Formula  Case  Functional  Remark  Thermochemical threshold at 0 K [eV]
gas-phase dissociative ionization e⁻ + IrCp(C4H6) → Ir(C4H6) + Cp⁺ + 2 e⁻  ligand: butadiene  r2SCAN-D4//ωB97X-D3(BJ)  not checked against measurements  13.42
gas-phase dissociative ionization e⁻ + MoO(NMe2) → Mo(NMe2) + O⁺ + 2 e⁻  -  PBE0-D3(BJ)//ωB97X-D3(BJ)  not checked against measurements  20.28
gas-phase dissociative electron attachment e⁻ + SiPhCl3 → SiCl3⁻ + Ph  -  r2SCAN-D4//ωB97X-D3(BJ)  not checked against measurements  1.32
the gas-phase dissociative ionization e⁻ + Mo(O)HCl → MoHCl⁺ (rearranged) + O + 2 e⁻  -  CCSD(T)//ωB97X-D3(BJ)  not checked against measurements; a large triples correction  14.90
CO(g) + e⁻ → C⁻(g) + O(g)  -  CCSD(T)//ωB97X-D3(BJ)  not checked against measurements  9.76
gas-phase ion-pair formation e⁻ + InMe(NMe3) → InMe⁻ + NMe3⁺ + e⁻  -  r2SCAN-D4//ωB97X-D3(BJ)  not checked against measurements  7.67
the gas-phase dissociative electron attachment e⁻ + c-C4H2F4 → C4H2F3 (SMILES F[C]1C=CC1(F)F) + F⁻  parent molecule: 3,3,4,4-tetrafluorocyclobutene  ωB97M-V//ωB97X-D3(BJ)  not checked against measurements  1.58
gas-phase CN⁺ formation via e⁻ + CF$_{3}$CN → CF$_{3}$ + CN⁺ + 2e⁻  parent molecule: trifluoroacetonitrile  B2GP-PLYP-D3(BJ)//ωB97X-D3(BJ)  this method's mean absolute error is over its lab check's limit  18.92
gas-phase ion-pair formation e⁻ + Mo(PMe3) → Mo⁻ + PMe3⁺ + e⁻  -  ωB97M-V//ωB97X-D3(BJ)  not checked against measurements; a ground state's spin is unsure  7.56
gas-phase DI process e⁻ + Co(SiH$_{3}$)(CO)$_{3}$ → Co(SiH$_{3}$)(CO)$_{2}$⁺ + CO + 2e⁻ accompanied by isomerization of the fragment ion  -  r2SCAN-D4//ωB97X-D3(BJ)  not checked against measurements; the double hybrid and the other functionals disagree  9.38
the gas-phase dissociative ionization e⁻ + Ta(OEt)3 → Ta(OEt)2 + OEt⁺ (rearranged) + 2 e⁻  -  PBE0-D3(BJ)//ωB97X-D3(BJ)  not checked against measurements; a ground state's spin is unsure  11.13
gas-phase dissociative ionization e⁻ + BH2Me → BH2 + CH3⁺ + 2 e⁻  -  r2SCAN-D4//ωB97X-D3(BJ)  not checked against measurements  14.36
dissociative electron attachment to gas-phase ClCO yielding CCl⁻ + O  -  PBE0-D3(BJ)//ωB97X-D3(BJ)  not checked against measurements  6.02
gas-phase dissociative attachment (e + SbO(OH) → OH + SbO⁻)  -  B2GP-PLYP-D3(BJ)//ωB97X-D3(BJ)  not checked against measurements  2.20
electron-impact ion-pair formation from gas-phase AlCl(NH₂)₂ giving Al(NH₂)₂⁺ and Cl⁻  -  B2GP-PLYP-D3(BJ)//ωB97X-D3(BJ)  not checked against measurements  8.29
the gas-phase dissociative ionization e⁻ + TaEtCl → TaEt + Cl⁺ + 2 e⁻  -  PBE0-D3(BJ)//ωB97X-D3(BJ)  not checked against measurements; a ground state's spin is unsure  18.22